DFT results

rock-salt magnesium monoxide, Ga_{Mg}-N_{O} associate, charge +1, spin 1/2, about C2v symmetry, nucleus: Mg with 5 O at 2.08 to 2.11 Å and 1 N at 2.22 Å, 2.22 Å from the atom with the most spin by DD-PBE0 on HSE06 geometries (remark: the isotropic part lacks core polarization) -> isotropic hyperfine constant a(²⁵Mg) 2.10 MHz, ²⁵Mg axial hyperfine parameter b (A∥ = a + 2b) -0.19 MHz
amorphous Ga-Zn oxide (Ga:Zn = 2:1), Ga atom (neighbours O at 1.89, 1.91, 1.94 and 2.01 Å; H at 1.64 Å; nearest metal Zn at 2.91 Å; 1.64 Å from the defect) at an O vacancy holding one H (charge -1; as H on metal; the missing O was bonded to 3 Ga; nearest metals Ga at 1.5 Å, Ga at 2.0 Å, Zn at 2.7 Å, Ga at 2.8 Å and Zn at 3.4 Å) by r2SCAN ΔSCF (remark: not checked against measurements; a learned potential made the glass; metals trap two of the electrons; without the cell's charged background, about 0.2 eV higher per unit of positive charge) -> ΔEB(Ga 2p) with respect to the pristine-film Ga average -0.31 eV
F-decorated Σ3(112)/[1-10] STGB in fcc-Ir, substitutional solute on the Ir site, 2.76 atoms nm⁻² by LAK + Landauer transport (remark: the same calculation in r2SCAN missed its lab check on pure metals' clean boundaries; may not be converged) -> solute contribution to the specific grain boundary resistance 0.146 fΩ m², resistance-area product 0.749 fΩ m², ⟨R⟩, average electron reflection probability 59.5 %, Landauer–Büttiker conductance per unit area 0.7950 ×10¹⁵ S/m²
amorphous In-Ga-O with In:Ga = 1:1, O atom (neighbours In at 2.04 Å (which has 5 O), In at 2.10 Å (6 O), In at 2.11 Å (6 O)), defect-free, melt-quenched sample 5, broadened by 1 eV, energy scale aligned to the experimental peak of ZnO by r2SCAN with half a core hole (remark: such values missed their lab check; a learned potential made the glass) -> O K-edge absorption onset at a cross section of 0.25 Mb 531.48 eV, O K-edge XAS centroid (528–548 eV) 538.61 eV, O K-edge XAS peak position (1st of 2 peaks) 533.1 eV, O K-edge absorption peak energy (2nd of 2 peaks) 538.2 eV
clean (111) surface of aluminum, C atom (in C2H5; bonded to 3 H and C) of reacted GaEt3 (split into C4H10Ga (on Al) and C2H5 (on Al)), adsorbate coverage of 0.91 per nm² by r2SCAN+rVV10 (remark: other products may be lower) -> smallest bond length d(C–H) 1.09 angstrom, d_max(C–H) 1.10 angstrom, interatomic distance between bonded C atoms 1.53 angstrom, height above the topmost non-hydrogen atom of the adsorbate-free surface 3.3 angstrom
C on Si's site with added H near the interface of pseudomorphic Si0.75Ge0.25 on Si(001), in the Si0.75Ge0.25, 3.4 Å away from interface 1 by DFT (r2SCAN) (remark: one site in one model; the same calculation in HSE06 missed its lab check) -> 0/-1 trap level above the Si0.75Ge0.25 valence band edge 0.52 eV
F-transfer step from adsorbed CH3F to the Co(0001) surface, CH3F* → CH3* + F* by rev-vdW-DF2 (remark: not checked against measurements) -> reaction energy with each species adsorbed separately -1.21 eV
gas-phase dissociative electron attachment e⁻ + V(NtBu)Br3 → V(NtBu)Br2⁻ + Br by PBE0-D3(BJ)//ωB97X-D3(BJ) (remark: not checked against measurements; the double hybrid and the other functionals disagree) -> thermodynamic energy threshold E_thr at 0 K 0.43 eV
5-fold site on the ScF3(100) surface, reaction Sc* + 3 F* + 2 Zn(C2H5)2(g) → Sc vacancy + ScF(C2H5)2(g) + 2 ZnF(C2H5)(g) at a top Sc atom (originally bonded to 5 F), simulation cell with a 1.62 nm² cross-section parallel to the surface by ωB97M-V//r2SCAN+rVV10 (remark: r2SCAN+rVV10 missed its lab check on which materials etch; includes a rearrangement of the surface; the vacancy's form may be peculiar to r2SCAN+rVV10) -> overall energy of reaction per atom etched 8.17 eV
amorphous In-Ga-O with In:Ga = 1:2, O atom (bonded to 3 Ga; 2.84 Å from the defect) at an O vacancy holding one H (charge +1; as H on metal; the missing O was bonded to 3 Ga; nearest metals Ga at 1.9 Å, Ga at 1.9 Å, Ga at 2.6 Å, In at 3.2 Å and Ga at 3.3 Å) by DFT (r2SCAN) (remark: such values missed their lab check; a learned potential made the glass) -> C_Q(¹⁷O) 6.04 MHz, quadrupolar asymmetry 0.20
the aqueous cleavage of the Si-N bond of Si(NHSiH3)(NH2)2-NHSiH3 (a cluster model of silicon nitride) by water (helped by NH3), 3 further explicit waters, etchant at 1 mol/L, associative path by LC-ωPBE-D3(BJ)/SMD//B3LYP-D4 (remark: this method missed its lab check; ωB97M-V's Si-N barriers are far below those from measured etch rates) -> Gibbs free energy barrier at 25 °C (largest rise from the reactants or any preceding minimum) 63.8 kJ/mol, log10(k_Eyring/s⁻¹) per bond at 25 °C with 1 mol/L etchant 1.6
ferroelectric LiTaO3 (space group R3c), Au on Ta's site by r2SCAN with HSE06 band edges (remark: a further charge may be stable) -> lower limit of the stable charge states -4 e